Computed values

B2GP-PLYP-D3(BJ)//ωB97X-D3(BJ) run on appearance of Cl⁺ from gaseous SbHCl2 under electron impact (co-products: SbHCl + 2 e⁻) (remark: not checked against measurements) finished: E_th (thermochemical, 0 K) = 16.13 eV
CCSD(T)//PBE0-D3(BJ) run on the gas-phase reaction GaH2(OSiMe3) → GaH2 + OSiMe3 (remark: not checked against measurements) finished: ΔH_diss(298 K) of the bond = 476.7 kJ mol⁻¹
HSE run on BaNb7O9 (P4/mmm), r2SCAN structure finished: G/A (ballistic) across (001) = 0.0868 ×10¹⁵ S/m², G/A (ballistic) across (100) = 0.275 ×10¹⁵ S/m², G/A (ballistic) across (110) = 0.264 ×10¹⁵ S/m², G/A (ballistic) across (101) = 0.261 ×10¹⁵ S/m², G/A (ballistic) across (111) = 0.259 ×10¹⁵ S/m²
harmonic transition-state theory on rev-vdW-DF2 run on the reaction SiI3* → SiI2* + I* on Mo(321) (remark: this method missed its lab check on barriers; a reactant or product has no intact minimum; further bonds break past the saddle) finished: log₁₀ of the forward rate constant k_f (s⁻¹) at 200 °C = 12.1, log₁₀ of the forward rate constant k_f (s⁻¹) at 300 °C = 12.1, log₁₀ of the forward rate constant k_f (s⁻¹) at 400 °C = 12.1
harmonic transition-state theory on optB88-vdW//rev-vdW-DF2 run on SiCl_ads → Cl_ads + Si_ads on the (111) surface of rhodium (remark: the same calculation in rev-vdW-DF2 missed its lab check on barriers) finished: log₁₀ of the forward rate constant k_f (s⁻¹) at 200 °C = 4.6, log₁₀ of the forward rate constant k_f (s⁻¹) at 300 °C = 6.0, log₁₀ of the forward rate constant k_f (s⁻¹) at 400 °C = 7.0, log10 of the backward rate constant in site⁻¹ s⁻¹ at 300 °C and unit coverages = 7.4
HSE06 on r2SCAN geometries run on a-InGaZnO4 at a low density of 5.24 g/cm³, Zn atom (bonded to 4 O; 3.37 Å from the defect) at an O vacancy holding one H (charge +1; as H on metal; the missing O was bonded to 2 Ga and 1 Zn; nearest metals Ga at 1.7 Å, Ga at 1.8 Å, Zn at 3.4 Å, Ga at 3.9 Å and In at 3.9 Å) (remark: such values missed their lab check; a learned potential made the glass) finished: ⁶⁷Zn C_Q = 23.0 MHz
r2SCAN+rVV10 run on β-Si3N4(0001) with 6.0 NH2 and 6.0 NH per nm², Hf atom (in HfI3; bonded to 3 I, and to 4 N of the surface) of the adsorbed product of the step N-H* + HfI4 → N-HfI3* + HI, coverage 0.67 per nm² (remark: the product may have lower forms) finished: shortest Hf-I bond distance = 2.87 Å, longest Hf-I bond distance = 3.06 Å, shortest Hf–N_surf bond distance = 2.08 Å, largest Hf(adsorbate)–N(surface) bond distance = 2.50 Å, height along the surface normal, measured from the adsorbate-free slab's topmost heavy atom = 0.6 Å
B2GP-PLYP-D3(BJ)//ωB97X-D3(BJ) run on gas-phase ion-pair process e⁻ + Y(SH)2 → Y(SH)⁺ + SH⁻ + e⁻ (remark: not checked against measurements) finished: E_th (thermochemical, 0 K) = 7.78 eV